Computed values

r2SCAN ΔSCF on r2SCAN+rVV10 geometries run on amorphous SiO2 with 4.1 OH per nm², surface O atom (bonded to Si, and to Mo of the adsorbate; 0.4 Å below the adsorbate-free surface's top heavy atom) beside the adsorbed product of the step O-H* + O-Mo(NtBu)2(NMe2)* → (O)2Mo(NtBu)2* + HNMe2 (earlier: Mo(NtBu)2(NMe2)2 binds at O-H and loses NMe2 as HNMe2), coverage 0.69 per nm² (remark: its lab check passed, but had no case like this; one small patch, and a learned potential made the glass; the surface is metastable, as it has a lower form; the product may have lower forms) finished: core-level O 1s binding energy (from the vacuum level of the adsorbate-free surface, calibrated to one measured line) = 536.77 eV, core-level O 1s binding-energy shift (relative to the substrate's own line) = -1.44 eV, initial-state part of the O 1s shift (relative to the substrate's own line) = -0.59 eV, final-state (screening) part of the O 1s shift (relative to the substrate's own line) = -0.85 eV
PBEsol ΔSCF on r2SCAN+rVV10 geometries run on HfO₂(1̄11) (monoclinic, hydroxylated, 2.3 terminal OH nm⁻² + 2.3 bridging OH nm⁻²), O atom (bonded to C and Si, and to Hf of the surface; one of 2 alike) of intact adsorbed Si(nPr)(OMe)3, coverage 0.76 per nm² (remark: its lab check passed, but had no case like this) finished: core-level O 1s binding energy (from the vacuum level of the adsorbate-free surface, calibrated to one measured line) = 537.10 eV, core-level O 1s binding-energy shift (relative to the substrate's own line) = 1.75 eV